Simulation summary

HSE06 on r2SCAN geometries run on amorphous InGaZnO4, Ga atom (bonded to 5 O; 3.66 Å from the defect) at interstitial H (charge +1; as a hydroxyl; nearest metals Ga at 2.3 Å, Zn at 2.6 Å, In at 2.8 Å, In at 2.9 Å and In at 3.0 Å) (remark: such values missed their lab check; a learned potential made the glass; includes a lasting rearrangement of the glass) finished: quadrupole interaction constant C_Q of the ⁷¹Ga nucleus = 5.9 MHz
r2SCAN+rVV10 run on magnesium-doped HfO2, antipolar orthorhombic phase (Pbca), 3.12% of cation sites doped, 1.56% of oxygen sites vacant as compensation, in-plane lattice fixed to the polar phase's (111) plane at +3% biaxial strain, most stable orientation of this phase, one Hf31MgO63 special quasirandom structure finished: average Bader charge of Mg = 1.77 e, average Bader charge of Hf = 2.73 e, average Bader charge of O = -1.37 e
harmonic transition-state theory on RPBE//rev-vdW-DF2 run on reaction Zn(iPr-amd)* → Zn* + iPr-amd* on Cu(111), iPr-amd: N,N'-diisopropylacetamidinate (remark: the saddle has no imaginary mode on a rigid slab) finished: lg(k_fwd/s⁻¹) at 200 °C = -3.3, lg(k_fwd/s⁻¹) at 300 °C = -0.8, lg(k_fwd/s⁻¹) at 400 °C = 0.9, base-10 logarithm of the per-site reverse rate constant in s⁻¹ at 300 °C and unit coverages = 10.5
PBE0-D3(BJ)//ωB97X-D3(BJ) run on gas-phase ion-pair formation e⁻ + GeHMeCl2 → GeHCl2⁻ + CH3⁺ + e⁻ (remark: not checked against measurements) finished: thermochemical threshold at 0 K = 10.35 eV
DFT-PBEsol run on CaCu5-type SrPt5, relaxed using the r2SCAN functional finished: Sharvin conductance per unit area through the (0001) plane = 0.662 ×10¹⁵ S/m², Sharvin conductance per unit area through the (10-10) plane = 0.494 ×10¹⁵ S/m², Sharvin conductance per unit area through the (11-20) plane = 0.502 ×10¹⁵ S/m², Sharvin conductance per unit area through the (10-11) plane = 0.654 ×10¹⁵ S/m²
RPBE//rev-vdW-DF2 run on SiI3 on the silicon-terminated (021) surface of C49-phase TiSi2 (lattice parameters a < c < b) (remark: the same calculation in rev-vdW-DF2 missed its lab check; the surface itself rearranges; an adsorbate has partly split; some starts fell apart, so it may be short-lived) finished: formation energy (gas-phase references: HI, SiH4, H2) = -1.74 eV
HSE06 on r2SCAN geometries run on zinc monoselenide in F-43m, (110) antiphase boundary, after in-plane rigid-body translation from the ideal structure, 3% compressive strain normal to the plane, including work against the constant stress (remark: not checked against measurements) finished: fault energy per unit area = 2037 mJ/m²
PBE0-D3(BJ)//ωB97X-D3(BJ) run on the gas-phase dissociative ionization e⁻ + MeOH → OCH3⁺ (rearranged) + H + 2 e⁻, parent molecule: methanol finished: thermochemical threshold at 0 K = 11.56 eV
G0W0 from r2SCAN + r2SCAN relaxation energies run on tetragonal zirconium(IV) oxide, Cu replacing Zr (remark: less sure for a partly filled d or f shell; the host's gap may be too narrow; a doubtful quasiparticle; not converged with the cell's size; not checked against measurements) finished: (−3/−2) level relative to the valence band maximum = 4.81 eV
scalar-relativistic CCSD(T) run on neutral Cr atom interacting with a neutral Hf atom in vacuum, lowest state identified, atoms colliding head-on, vs. initial relative kinetic energy (remark: not checked against measurements) finished: minimum interatomic separation R_min in a collision at 300 eV = 0.831 Å, minimum interatomic separation R_min in a collision at 1000 eV = 0.623 Å, minimum interatomic separation R_min in a collision at 3000 eV = 0.4495 Å
r2SCAN+rVV10//rev-vdW-DF2 run on reaction CoCp2* + H* → Co(Cp)* + CpH* on Co/Si-terminated CoSi(100) (remark: this method puts whole depositions too far uphill; the energy of spin polarization is rev-vdW-DF2's; the slab's lower magnetic state isn't used) finished: reaction energy with each species adsorbed separately = -2.17 eV
DD-PBE0 on HSE06 geometries run on monoclinic HfO2 in P21/c, Sn on Hf's site, charge -1, spin 1/2, about C1 symmetry, nucleus: Sn with 6 O at 2.06 to 2.37 Å, part of the defect and with the most spin (remark: this charge is never the stable one; the isotropic part lacks core polarization) finished: isotropic ¹¹⁹Sn hyperfine coupling constant A_iso = -25504 MHz, anisotropic ¹¹⁹Sn hyperfine coupling constant b (A∥ = a + 2b) = -71.3 MHz
rev-vdW-DF2 run on hydroxylated (101) face of α-cristobalite SiO2 with 4.9 OH nm⁻² present as single silanols, band of the bend of OH bonded to Hf and Si (mixed with the Si-O stretch of O bonded to Hf and Si; 2 modes per cell) at the reacting site after the step O-HfCl3* + NH3 → O-HfCl2(NH2)* + HCl (earlier: HfCl4 binds at O-H and loses Cl as HCl), cell covering 1.6 square nanometres (remark: not checked against measurements; the product may have lower forms) finished: surface-normal component of the infrared intensity per cell = 460 km/mol
r2SCAN on HSE06 geometries run on β-trisilicon tetranitride, interstitial O atom complexed with P replacing Si, charge 0, spin 1/2, about Cs symmetry, nucleus: Si with 4 N at 1.72 to 1.73 Å, 1.72 Å from the atom with the most spin, mean of 2 alike finished: Voronoi atomic spin population ρ = 0.006 electrons
CCSD(T) with measured sublimation enthalpies run on reaction 3 MoO2Cl2(g) → Mo(s) + 2 MoOCl3(g) + 2 O2(g) finished: enthalpy of reaction at 298 K = 9.53 eV
r2SCAN+rVV10//rev-vdW-DF2 run on splitting of CCHCHCCCH2CH2CO* into co-products CH2CH2CCCHCHC* and CO* on the (211) face of iridium (remark: the same calculation in rev-vdW-DF2 missed its lab check) finished: activation barrier relative to the adsorbed reactant = 0.88 eV
DFT-HSE06 run on zinc blende SiGe, interstitial B atom, an ordered alloy, charge 0, spin 1/2, about Cs symmetry, nucleus: Si with 4 Ge at 2.40 to 2.46 Å, 5.85 Å from the atom with the most spin (remark: this charge is never the stable one; the isotropic part lacks core polarization) finished: ²⁹Si isotropic hf coupling (A_xx + A_yy + A_zz)/3 = -57.2 MHz, anisotropic HF interaction constant b for ²⁹Si (defined by A∥ = a + 2b) = -4.02 MHz
r2SCAN+rVV10 run on otherwise H-covered 4H-SiC(000-1), reaction SiH2Cl* + H* → SiH2* + HCl(g) (elimination from an adsorbed fragment; the group's Cl leaves with the other site's H, and its Si atom bonds to that site) at two neighbouring top atoms (C-SiH2Cl and C-H), 0.98 nm² cell (remark: not checked against measurements) finished: activation energy E_a = 2.89 eV, E(TS) − E(adsorbed products) = 0.30 eV
r2SCAN+rVV10 run on a shorted capacitor of tetragonal (P4mm) BaTiO3 (001) between Ir(001) electrodes, 17 cation planes thick, ending in TiO2, fcc Ir strained to fit the film, abrupt single-domain model, planes counted from the interface that the polarization points away from (remark: not checked against measurements) finished: out-of-plane polar off-centering of cations relative to anions in cation plane 1 = 0.01 Å, out-of-plane polar off-centering of cations relative to anions in cation plane 2 = 0.10 Å, out-of-plane polar off-centering of cations relative to anions in cation plane 3 = 0.09 Å, out-of-plane polar off-centering of cations relative to anions in cation plane 4 = 0.08 Å, out-of-plane polar off-centering of cations relative to anions in cation plane 5 = 0.09 Å, out-of-plane polar off-centering of cations relative to anions in cation plane 6 = 0.07 Å
r2SCAN with semicore states run on amorphous oxide with a metal composition of In:Ga:Zn = 4:1:1, In atom (bonded to 6 O at 2.14 to 2.30 Å) (the higher in coupling of 2 such), melt-quench model no. 4, without defects (remark: such values missed their lab check, which had only other elements; a learned potential made the glass) finished: ¹¹⁵In quadrupole coupling C_Q (eQV_zz/h) = 115 MHz
DD-RSH-CAM run on rutile magnesium difluoride in P4_2/mnm, interstitial O atom (remark: a lower state may be missing; this method missed its lab check on levels) finished: zero-phonon energy for hole capture at a centre of charge -1 = 7.92 eV, Franck–Condon shift for hole capture at charge -1 = 4.66 eV, ⟨ħω⟩ (h⁺ capture, initial q = -1) = 45 meV, lower limit of the Huang-Rhys parameter for hole capture at q = -1 = 103.4, classical NMP hole-capture barrier (initial charge state -1) = 0.57 eV, PL band maximum ħω_max for radiative capture of a VBM hole in charge state -1 = 3.26 eV
ωB97X-D3(BJ) run on gaseous ReBr2, name: rhenium dibromide finished: charge on the Re atom from Hirshfeld population analysis (HPA) = 0.43 e, Hirshfeld atomic charge of each Br = -0.21 e, Hirshfeld spin population ρ_spin(Re) = 4.54, Hirshfeld N_α − N_β for each Br atom = 0.23
rev-vdW-DF2 run on (100) cobalt disilicide surface in Fm-3m, outer planes as cut: Si2/Co/Si2/Co at depths of 0.0/1.3/2.7/4.0 Å (remark: not checked against measurements) finished: work function Φ = 4.94 eV; vs experiment: CoSi2 (Fm-3m): work function = 4.4 eV
r2SCAN+rVV10 run on aniline adsorbed on bare NiAl(110), 1.08 intact molecules per nm² finished: total Bader charge summed over the adsorbate atoms, net of nuclear charge = -0.07 e, change in surface work function due to the adsorbate = -1.12 eV
scalar-relativistic r2SCAN run on neutral Cu atom interacting with a neutral W atom in vacuum, lowest-energy electronic state found finished: highest occupied molecular orbital (HOMO) energy at r = 0.35 Å = -5.06 eV, highest occupied molecular orbital (HOMO) energy at r = 0.4 Å = -5.55 eV, highest occupied molecular orbital (HOMO) energy at r = 0.45 Å = -4.87 eV, highest occupied molecular orbital (HOMO) energy at r = 0.5 Å = -4.83 eV, highest occupied molecular orbital (HOMO) energy at r = 0.6 Å = -4.59 eV, highest occupied molecular orbital (HOMO) energy at r = 0.7 Å = -4.99 eV
LAK ΔSCF on r2SCAN geometries run on amorphous HfO2 between TaN(001) electrodes with 4.8 more O per nm², Hf atom (bonded to 7 O at 2.02 to 2.49 Å; 2.4 Å from the defect's centre; 3.0 Å into the amorphous HfO2 from the electrode's outer plane) at an O vacancy (2.0 Å into the amorphous HfO2 from the electrode's outer plane) in a stack (remark: atoms' shifts narrowly missed their lab check; one small model of the interface; the stack has a lower, rebuilt form; includes a wider rearrangement of the stack; atoms move off their sites; a lower structure may be missing; a final state screened by an electron from the metal, up to 1 eV under the poorly screened one; the oxide's binding energies are probably too high) finished: Fermi-referenced Hf 4f binding energy of the solid minus the vacuum-referenced value for HfF4 gas = -8.04 eV
LC-ωPBE-D3(BJ)/SMD//B3LYP-D4 run on Si-Si bond breaking by aqueous HF in the presence of acetic acid for silicon modeled as a Si(SiH3)F2-SiH3 cluster, 3 extra explicit H2O, [preassociated etchant] = 1 M, associative mechanism (remark: this method missed its lab check; in ωB97M-V/SMD it lies below a neighboring minimum, so is no barrier from that side) finished: ΔG(separated reactants → TS3) at 25 °C with 2 H transfers in TS3 = 81.9 kJ mol⁻¹
r2SCAN ΔSCF on r2SCAN+rVV10 geometries run on ruthenium (0001) bearing a complete H adlayer in the fcc positions, N atom (in C6H16N, which has no bond to the surface; bonded to H and 3 C) of reacted NEt3 (turned into C6H16N (with H from the slab, with no bond to the surface)), areal coverage of 0.99 per square nanometer (remark: not checked against measurements; other products may be lower; the hole is probably overscreened in this small cell; a charge-transfer final state, so the main line may lie higher) finished: core-level N 1s binding-energy shift (relative to N bonded to 3 C in gaseous NEt3, after adding the adsorbate-free surface's work function) = 3.61 eV, final-state (screening) part of the N 1s shift (relative to N bonded to 3 C in gaseous NEt3, after adding the adsorbate-free surface's work function) = -1.82 eV
r2SCAN-D4//ωB97X-D3(BJ) run on gas-phase dissociative ionization e⁻ + NHMe → CH2=NH⁺ + H + 2 e⁻, parent molecule: methylaminyl radical (remark: not checked against measurements) finished: thermochemical threshold at 0 K = 11.14 eV
DFT-r2SCAN run on B at the Rh(111)/TaN(0001) coincidence interface with N-terminated WC-type TaN, one impurity atom per 1.00 nm², near-coincidence match of 16:13 surface cells, in-plane rotation 13.9°, misfit accommodated by straining TaN 1.5% and 1.5% (remark: not checked against measurements; an idealized interface, with no sites tried inside the TaN; the host has moments that may be an artifact; the fracture surfaces are metastable) finished: E_FS^seg, bulk Rh interstitial site to Rh fracture surface (negative if bound) = -0.33 eV
ωB97M-V/SMD//B3LYP-D4 run on aqueous oxidation of the Si-Si bond of SiH(OH)-SiH2 in the ring SiH(OH)(SiH2)4 (a cluster model of amorphous silicon) by H2O2, 3 additional explicit water molecules, 1 M etchant, stepwise oxidation (remark: this method missed its lab check) finished: reactant-complex free energy at 25 °C, referenced to the free reactants = 23.1 kJ mol⁻¹, ΔG‡(TS1) relative to separated reactants (Si–O formation + 3 H transfers, 25 °C) = 74.9 kJ mol⁻¹, ΔG(INT) vs. separated reactants (adduct, 25 °C) = 67.9 kJ mol⁻¹, G_rel of TS2 (Si–O formation + Si–Si scission + O–O scission + H transfer, 25 °C, zero at isolated reactants) = 87.1 kJ mol⁻¹, Gibbs free energy change from the separated reactants to the product complex at 25 °C = -510.4 kJ mol⁻¹
DFT-HSE06 run on diamond cubic elemental silicon in Fd-3m, Mn on a lattice site, 0 charge state, S = 3/2, near-C3v symmetry (remark: may be spin-contaminated) finished: combined contribution of all manganese atoms to the net spin magnetisation = 4.17 electrons, combined contribution of all silicon atoms to the net spin magnetisation = -1.17 electrons